Simulation summary

potassium beryllium phosphide K4BeP2 (R-3m); Boltzmann equation in r2SCAN+rVV10; mean lattice thermal conductivity in r2SCAN with dispersion forces at 300 K: 1.66 W/(m K)
K2Sr2OI4 (Ibam), temperature: 300; Boltzmann equation in r2SCAN+rVV10; mean lattice thermal conductivity in r2SCAN with dispersion forces at 300 K: 0.67 W/(m K); lattice thermal conductivity in its worst direction at 300 K by the Boltzmann equation in r2SCAN: 0.35 W/(m K); ratio of the best direction's lattice thermal conductivity to the worst's at 300 K by the Boltzmann equation in r2SCAN: 3.28; mean width of the phonons, as a share of their frequency, at 300 K by the Boltzmann equation in r2SCAN: 5.6 %; share of the lattice thermal conductivity that is tunnelling between modes at 300 K by the Boltzmann equation in r2SCAN: 22 %